gaseous SnCl3(OCH2CF3), name: trichloro(2,2,2-trifluoroethoxo)tin
functional: binary-encounter-Bethe (BEB) theory on Hartree-Fock orbitals with an ωB97M-V threshold
remark: not checked against measurements
total ionisation cross section σ<sub>ion</sub> for 12 eV electrons: 0.0544 Å²
total ionisation cross section σ<sub>ion</sub> for 15 eV electrons: 1.08 Å²

CC(O)CHC(CF<sub>2</sub>)O* on Al/Cu-terminated η2-CuAl(001), Miller indices in the b < c < a setting
functional: rev-vdW-DF2
shortest interfacial C–Al bond, adsorbate C to surface Al: 1.93 Å
shortest interfacial C–Cu bond, adsorbate C to surface Cu: 2.02 Å
shortest interfacial O–Al bond, adsorbate O to surface Al: 1.84 Å
longest intra-adsorbate C-C bond length: 1.49 Å
maximum C-O bond length within the adsorbate: 1.34 Å
maximum C-F bond length within the adsorbate: 1.39 Å

clean Ag(111), ordered monolayer of the carboxylic acid C13H23F3O2 (R-COOH → RCOO* + ½ H2, R = 12,12,12-trifluorododecyl), 3.97 × 10¹⁴ molecules/cm², 2 per cell
functional: optB88-vdW on rev-vdW-DF2 geometries
remark: not checked against measurements
reaction energy per molecule relative to the uncoated surface and gas-phase molecules (negative = favorable): -1.76 eV

amorphous multicomponent oxide with In, Ga and Zn cations in a mole ratio of 3:1:1, Zn atom (bonded to 4 O; 3.51 Å from the defect) at interstitial H (charge +1; as a hydroxyl; nearest metals In at 2.6 Å, Ga at 2.7 Å, In at 2.7 Å, In at 2.9 Å and In at 3.0 Å)
functional: HSE06 on r²SCAN geometries
remark: such values missed their lab check; a learned potential made the glass; the sign means little, as η is near 1
⁶⁷Zn NMR quadrupolar coupling parameter C_Q: -27.5 MHz